Calculated properties

| Crystal | Space group | Functional | Heat of formation [eV atom⁻¹] |
|---|---|---|---|
| FeHo3O6 | R-3, #148 | r²SCAN | -3.4 |
| NiO18V11 | P1, #1 | r2SCAN+U | -2.4 |
| CoFe7 | P4/mmm, #123 | r2SCAN+rVV10 | -0.1 |
| Ba2Bi2CsO7 | I4/mmm, #139 | r²SCAN | -1.9 |